Calculated properties

When a (10-10) slab of La₃NiInS₇ (P6₃, no. 173) (S termination above S and La, from the bulk band edges) is calculated with DFT-HSE06, the ionization energy is 6.2 eV.
We ran DFT-r2SCAN on a (210) slab of ordered Cd₀.₂₅Zn₀.₇₅Se (P-43m, no. 215) (half a plane of Zn termination above Se, Zn (out of CdZn) and Se, from the bulk band edges) and found that its ionization energy is 5.7 eV.
When a (110) slab of SrGe₂F₆ (C2/m, no. 12) (F termination above Ge, from the bulk band edges) is calculated with r2SCAN+rVV10, the ionization energy is 6.5 eV.
When the (100) surface of NH4AsO2 (P21/c) (ending in H over NH2O, from the bulk band edges) is calculated with r2SCAN+rVV10, the ionization energy is 5.3 eV.
We ran r2SCAN+rVV10 on a (101) slab of Cu₂GaAlTe₄ (I-4, no. 82) (Cu termination above Te, Cu, Te and Ga, from the bulk band edges) and found that its ionization energy is 4.8 eV.
When the (111) surface of NiGaCr4Se8 (F-43m) (ending in Ga over 4 Se, from the bulk band edges) is calculated with DFT-HSE06, the ionization energy is 6.4 eV.
When a (001) slab of antimony(III) phosphate (P2₁/m, no. 11) (Sb termination above 2 O, from the bulk band edges) is calculated with r2SCAN+rVV10, the ionization energy is 6.4 eV.
We ran DFT-HSE06 on a (001) slab of Han purple (BaCuSi₂O₆) (I4/mmm, no. 139) (half a plane of Ba termination above CuO₄, from the bulk band edges) and found that its ionization energy is 4.7 eV.